DFT results

We ran r2SCAN+rVV10 on the band of the bend of OH bonded to Si (mixed with the Si-O stretch of OH bonded to Si; motion of the slab's own bonds; the higher in wavenumber of 2 such; one mode per cell) at the reacting site before the step O-MoCl4* + BEt3 → O-MoEtCl3* + BEt2Cl (earlier: MoCl5 binds at O-H and loses Cl as HCl) on α-cristobalite SiO2(101) with 4.9 single silanols per nm² (1.6 nm² cell) (remark: not checked against measurements) and found that its infrared intensity (per cell, field normal to the surface) is 0.8 km/mol.

When the band of the C-C stretch of CH3 bonded to C (mixed with the rock of CH3 bonded to C; the higher in wavenumber of 2 such; 3 modes per cell) at the reacting site after the step Si-H* + Hf(NEtMe)4 → Si-Hf(NEtMe)3* + HNEtMe on H/Si(111) at 1 ML coverage (one H atop each surface Si) (slab model with a cell area of 1.2 nm²) is calculated with rev-vdW-DF2 (remark: not checked against measurements; the product may have lower forms), the infrared intensity (per cell, field normal to the surface) is 0.6 km/mol.